| crystal | symmetry | system | expt. | functional | remark | result |
|---|---|---|---|---|---|---|
| Mo | Im-3m | Sc on Mo's site | - | r²SCAN | the same calculation in PBEsol missed its lab check | isotropic elastic dipole (positive for lattice expansion) 4.9 eV |
| first transition state in the aqueous cleavage of the Si-H bond of Si(AsH2)(SiH3)(OH)-H (a cluster model of silicon with arsenic) by HF2⁻ | - | 3 further explicit waters, etchant at 1 mol/L, associative path; at this point: Si-F forms | - | B3LYP-D4/C-PCM | - | d(Si–H) for the bond to the leaving group 1.485 Å; magnitude of the imaginary vibrational frequency 103 1/cm; internuclear distance of the nascent Si–F bond 2.149 Å; bond angle between the attacking and departing groups 81 ° |
| α-Al$_2$O$_3$ | - | molybdenum interstitial ($\mathrm{Mo_{i}}$), global-minimum configuration found for each charge state | - | r²SCAN | not checked against measurements | relaxation volume at charge +2, Fermi level at the top of the valence band 20.1 Å³; trace of the relaxation volume tensor for q = +2, E$_F$ at the CBM 36.0 Å³ |
| amorphous In-Ga-Zn oxide (In:Ga:Zn = 1:1:4) | - | Zn atom (bonded to 4 O; 3.59 Å from the defect) at an O vacancy (charge +2; the missing O was bonded to 1 In, 1 Ga and 1 Zn; nearest metals In at 2.3 Å, Zn at 2.5 Å, Ga at 2.7 Å, In at 3.4 Å and In at 3.5 Å) | - | LAK on r2SCAN geometries | such values missed their lab check; a learned potential made the glass | ⁶⁷Zn NQCC (C_Q) 25.3 MHz |
| p(2×2) asymmetric-dimer reconstruction of clean Si(100) | - | O atom (bonded to C; 4.2 Å above the adsorbate-free surface's top heavy atom; one of 3 alike) of intact adsorbed Mo(CO)6, 0.85 nm⁻² coverage | - | HSE06 ΔSCF on r2SCAN+rVV10 geometries | not checked against measurements; at best metastable, as a reacted form is lower; less sure, as electrons probably drifted into a level that the hole pulls down | core-level O 1s binding-energy shift (relative to O bonded to C in gaseous hexacarbonylmolybdenum) -1.13 eV |
| amorphous In-Ga-Zn-O (In:Ga:Zn = 5:1:6) | - | O atom (bonded to 2 In and 2 Zn; 3.65 Å from the defect) at interstitial H (charge +1; as a hydroxyl; nearest metals Zn at 2.5 Å, In at 2.6 Å, In at 2.7 Å, In at 3.1 Å and Ga at 3.2 Å) | - | r²SCAN | not checked against measurements; a learned potential made the glass; without the cell's charged background, about 0.2 eV higher per unit of positive charge; with the core hole its sign may differ | initial-state contribution to the O 1s binding energy shift from the average over O atoms in the defect-free film -0.04 eV; O 1s BE shift (initial state only, same atom, defective minus pristine) 0.08 eV |
| gaseous Zr(NH2)3 | - | name: triamidozirconium | - | ωB97M-V//ωB97X-D3(BJ) | - | Zr 4d weight in the excess-electron MO of the relaxed anion 43 %; Zr 5s weight in the excess-electron MO of the relaxed anion 42 %; excess-electron orbital weight outside the occupied free-atom shells (relaxed anion) 10 %; root-mean-square radius of the excess electron's orbital at the optimized anion geometry 2.6 Å |
| dissociative ionization of gaseous BI by electron impact to form B⁺ + I + 2 e⁻ | - | - | - | CCSD(T)//ωB97X-D3(BJ) | not checked against measurements | thermodynamic energy threshold E$_{thr}$ at 0 K 11.59 eV |
| ZnInGaO4 | R3m | B on Ga's site, ordered model, charge +2, B relaxed off the site, no free-carrier scattering, 1e20 defects/cm³ | - | HSE06 (partly with r2SCAN force constants) + T-matrix and Boltzmann transport | the same calculation in r2SCAN missed its lab check on dopants that give free carriers; the defect's scattering is probably a little low; the real, disordered material conducts heat much less well | in-plane (⊥ c) lattice thermal conductivity at 300 K 17.0 W/m·K; phonon thermal conductivity parallel to the c-axis at T = 300 K 14.1 W/m·K |
| gas-phase AlCl2(NSi2H6) fragmentation yielding AlCl2 and NSi2H6 | - | - | - | r2SCAN-D4//ωB97X-D3(BJ) | not checked against measurements | bond dissociation energy (BDE) at 0 K 4.48 eV |
| V_O–S complex near the a-HfO$_2$/a-InGaZnO$_4$ interface | - | a-InGaZnO$_4$ side of interface 1, d = 0.8 Å | - | HSE | one site in one model | total spin magnetisation in charge state +2 0.00 μB; minimum bond length at the S atom (S–O bond), charge state +2 1.639 Å; q$_{IAO}$(S), charge state +2 0.07 e |
| In | No. 139 | (101) facet, body-centred tetragonal structure, 16.3 Å slab, relaxed in the 1×1 cell, cut between atomic planes 2.72 Å apart | In (tetragonal, In type, I4/mmm): work function = 4.08 eV | r²SCAN | in r2SCAN the structure is unstable, or nearly so, even before it's strained | workfunction 3.95 eV |